DFT results

HfZrSn2As2 [I-4m2] | r2SCAN | E_form -0.6 eV atom⁻¹